Computed values

When the etch step (*N)2SiCl2 + HCl(g) → (*N)SiCl3 + *NH (HCl breaking the Si-N back bond; once the site has reacted with 1 HCl; the site also has a dative bond to *NH2) on (0001) face of beta-Si3N4 bearing 6.0 chlorine atoms and 6.0 NH groups per square nanometer (cell area 1.50 nm²) is calculated with r²SCAN+rVV10 (remark: other bonds change too; the saddle covers only a later part of the step), the Si-Cl distance at the transition state (a bond that the reaction forms) is 2.50 Å, the N-H distance at the transition state (a bond that the reaction forms) is 1.79 Å, the scissile Cl–H bond length in the transition structure is 1.35 angstrom, the scissile Si–N bond length in the transition structure is 2.03 angstrom and the lower bound on the magnitude of the TS imaginary frequency is 262 cm-1.
We ran r²SCAN+rVV10 on the etch step (*Si)2(*SiH)Si• + HCl(g) → (*Si)2(*SiH)SiCl + H(g) (the dangling bond taking Cl from HCl) on H/Si(100)-(2×1) with H-Si-Si-H dimers (cell area 1.18 nm²) and found that its Si-Cl distance at the transition state (a bond that the reaction forms) is 2.26 Å, its scissile Cl–H bond length in the transition structure is 1.66 angstrom and its lower bound on the magnitude of the TS imaginary frequency is 652 cm-1.